DFT results

DFT (PBEsol) predicts that KYAg10 in P6/mmm (+1.6% uniaxial strain along [1-100], other dimensions held) has an average nearest-neighbour interatomic distance of 2.851 Å, a minimum first-shell distance around K of 3.207 Å and a first-shell K bond distance (max.) of 3.632 Å.
DFT (PBEsol) gives TlGaPAs in Pmm2, #25 (uniaxial [001] strain of +2%, laterally clamped) an average nearest-neighbour interatomic distance of 2.482 Å, a minimum first-shell distance around Ga of 2.419 Å and a first-shell Ga bond distance (max.) of 2.483 Å.
DFT (PBEsol) predicts that Y2Sc2GaN5 in Cm (on the lattice of Y2Sc2InN5) has an average nearest-neighbour interatomic distance of 2.173 Å and an avg. NN distance at the Ga site (6 neighbors) of 2.361 Å.
DFT (PBEsol) gives LaYAl$_{2}$O$_{6}$ in R32, #155 (biaxially strained by +2.4% in the (0001) plane, cell otherwise fixed) an average nearest-neighbour interatomic distance of 2.017 Å, a minimum first-shell distance around La of 2.417 Å and a first-shell La bond distance (max.) of 2.417 Å.
DFT (PBEsol) gives HfWC$_{2}$ in P4/mmm, #123 (at the lattice parameters of HfTaC$_{2}$) an average nearest-neighbour interatomic distance of 2.251 Å and an avg. NN distance at the W site (6 neighbors) of 2.258 Å.
DFT (PBEsol) predicts that PdNi$_{3}$Ge$_{4}$ in Pm, #6 (uniaxial [100] strain of -3%, laterally clamped) has an average nearest-neighbour interatomic distance of 2.343 Å, a minimum first-shell distance around Ge of 2.279 Å and a first-shell Ge bond distance (max.) of 2.767 Å.
rev-vdW-DF2 predicts that BiGa3Se2Te4 in R3m (on the lattice of BiSb3Se2Te4) has an average nearest-neighbour interatomic distance of 2.873 Å and an avg. NN distance at the Ga site (6 neighbors) of 2.906 Å.
DFT (PBE) predicts that ferroelectric orthorhombic ZrO$_{2}$ (uniaxial [001] strain of +1.6%, laterally clamped) has an average nearest-neighbour interatomic distance of 2.081 Å, a minimum first-shell distance around Zr of 2.050 Å and a first-shell Zr bond distance (max.) of 2.328 Å.
DFT (PBE) gives Pt6PbSb in P4/mmm (+1.5% uniaxial strain along [110], other dimensions held) an average nearest-neighbour interatomic distance of 2.878 Å, a minimum first-shell distance around Pt of 2.867 Å and a first-shell Pt bond distance (max.) of 2.955 Å.
DFT (PBE) gives Fe$_{5}$Co$_{2}$Pt$_{3}$ in P4/mmm, #123 (at the lattice parameters of Fe$_{5}$Co$_{2}$Ni$_{3}$) an average nearest-neighbour interatomic distance of 2.447 Å and an avg. NN distance at the Pt site (12 neighbors) of 2.580 Å.
DFT (PBE) predicts that A15 V$_{3}$Pb (uniaxial [111] strain of +1.6%, laterally clamped) has an average nearest-neighbour interatomic distance of 2.598 Å, a minimum first-shell distance around V of 2.524 Å and a first-shell V bond distance (max.) of 3.132 Å.
r2SCAN meta-GGA gives Zr2WTiSi4 in Pm (-2.4% uniaxial strain along [100], other dimensions held) an average nearest-neighbour interatomic distance of 2.501 Å, a minimum first-shell distance around Si of 2.382 Å and a first-shell Si bond distance (max.) of 2.801 Å.
DFT (PBE) gives Zn$_{2}$NBr in Pnma, #62 (biaxially strained by +2.4% in the (100) plane, cell otherwise fixed) an average nearest-neighbour interatomic distance of 2.109 Å, a minimum first-shell distance around N of 1.913 Å and a first-shell N bond distance (max.) of 1.965 Å.
DFT (PBEsol) predicts that Mg$_{3}$Ag$_{13}$ in P4mm, #99 (biaxially strained by -3% in the (001) plane, cell otherwise fixed) has an average nearest-neighbour interatomic distance of 2.791 Å, a minimum first-shell distance around Mg of 2.791 Å and a first-shell Mg bond distance (max.) of 2.860 Å.
DFT (PBEsol) gives LiPtCd$_{2}$ in Fm-3m, #225 (at the lattice parameters of LiPtGa$_{2}$) an average nearest-neighbour interatomic distance of 2.643 Å and an avg. NN distance at the Cd site (8 neighbors) of 2.643 Å.
DFT (PBEsol) predicts that NiS in P6$_{3}$/mmc, #194 (at the lattice parameters of CuS) has an average nearest-neighbour interatomic distance of 2.188 Å and an average Ni-site bond length (first coordination sphere) of 2.238 Å.
DFT (PBEsol) gives Nb6WC2N5 in P3m1 (+1.5% biaxial strain in the (0001) plane, other dimensions held) an average nearest-neighbour interatomic distance of 2.215 Å, a minimum first-shell distance around Nb of 2.208 Å and a first-shell Nb bond distance (max.) of 2.321 Å.
r2SCAN meta-GGA gives In$_{3}$GaSbAs$_{3}$ in Pmm2, #25 (biaxially strained by +2% in the (001) plane, cell otherwise fixed) an average nearest-neighbour interatomic distance of 2.654 Å, a minimum first-shell distance around As of 2.574 Å and a first-shell As bond distance (max.) of 2.688 Å.
DFT (PBE) predicts that TaRuCo$_{2}$ in P4/mmm, #123 (+5.4% shear, axes [110] and [001]) has an average nearest-neighbour interatomic distance of 2.585 Å, a minimum first-shell distance around Ru of 2.585 Å and a first-shell Ru bond distance (max.) of 2.686 Å.
DFT (PBE) predicts that CdZn$_{5}$S$_{5}$Se in P3m1, #156 (biaxially strained by +1.6% in the (10-10) plane, cell otherwise fixed) has an average nearest-neighbour interatomic distance of 2.407 Å, a minimum first-shell distance around Se of 2.465 Å and a first-shell Se bond distance (max.) of 2.511 Å.
DFT (PBE) gives Al$_{3}$SbAs$_{2}$ in P3m1, #156 (+2.25% shear, axes [11-20] and [1-100]) an average nearest-neighbour interatomic distance of 2.512 Å, a minimum first-shell distance around Al of 2.484 Å and a first-shell Al bond distance (max.) of 2.684 Å.
DFT (PBEsol) gives Hf$_{2}$TiC$_{3}$ in P2/m, #10 (biaxially strained by -3.6% in the (001) plane, cell otherwise fixed) an average nearest-neighbour interatomic distance of 2.184 Å, a minimum first-shell distance around C of 2.164 Å and a first-shell C bond distance (max.) of 2.254 Å.
DFT (PBEsol) gives InAlSb2 in I-42d (+3% biaxial strain in the (001) plane, other dimensions held) an average nearest-neighbour interatomic distance of 2.763 Å, a minimum first-shell distance around Al of 2.726 Å and a first-shell Al bond distance (max.) of 2.726 Å.
DFT (PBE) predicts that TiMoSi$_{2}$ in Pmc2$_{1}$, #26 (biaxially strained by +2.25% in the (100) plane, cell otherwise fixed) has an average nearest-neighbour interatomic distance of 2.534 Å, a minimum first-shell distance around Ti of 2.581 Å and a first-shell Ti bond distance (max.) of 2.703 Å.
DFT (PBEsol) predicts that InAl$_{5}$N$_{6}$ in Cm, #8 (uniaxial [100] strain of -1.5%, laterally clamped) has an average nearest-neighbour interatomic distance of 1.896 Å, a minimum first-shell distance around N of 1.833 Å and a first-shell N bond distance (max.) of 2.134 Å.
DFT (PBEsol) gives PdNiSi$_{2}$ in P2$_{1}$/m, #11 (biaxially strained by +1.5% in the (001) plane, cell otherwise fixed) an average nearest-neighbour interatomic distance of 2.353 Å, a minimum first-shell distance around Si of 2.323 Å and a first-shell Si bond distance (max.) of 2.775 Å.
DFT (PBEsol) gives Cs$_{2}$Pb$_{2}$Cl$_{3}$IBr$_{2}$ in Pmm2, #25 (biaxially strained by +2% in the (001) plane, cell otherwise fixed) an average nearest-neighbour interatomic distance of 3.091 Å, a minimum first-shell distance around Pb of 2.801 Å and a first-shell Pb bond distance (max.) of 3.123 Å.
rVV10 predicts that ScB$_{2}$N$_{3}$ in C2/m, #12 (at the lattice parameters of AlB$_{2}$N$_{3}$) has an average nearest-neighbour interatomic distance of 1.527 Å and an avg. NN distance at the Sc site (3 neighbors) of 2.001 Å.
DFT (PBE) predicts that cubic Laves phase NbCr$_{2}$ (biaxially strained by +3% in the (001) plane, cell otherwise fixed) has an average nearest-neighbour interatomic distance of 2.625 Å, a minimum first-shell distance around Cr of 2.491 Å and a first-shell Cr bond distance (max.) of 2.527 Å.
DFT (PBEsol) gives B1 PbS (uniaxial [001] strain of +1.5%, laterally clamped) an average nearest-neighbour interatomic distance of 2.952 Å, a minimum first-shell distance around S of 2.952 Å and a first-shell S bond distance (max.) of 2.997 Å.
DFT (PBE) predicts that a freestanding sheet of SnGeSb$_{4}$Se$_{8}$ has an average nearest-neighbour interatomic distance of 2.796 Å, a vertical height h between the lowest and highest atoms of 10.75 Å, a lattice constant a of 4.062 Å, a unit cell dimension b of 7.033 Å and an average Se-site bond length (first coordination sphere) of 2.922 Å.
DFT (PBEsol) gives Pb$_{2}$TiSnO$_{6}$ in Pmm2, #25 (+1.12% shear, axes [100] and [001]) an average nearest-neighbour interatomic distance of 2.027 Å, a minimum first-shell distance around Pb of 2.446 Å and a first-shell Pb bond distance (max.) of 3.022 Å.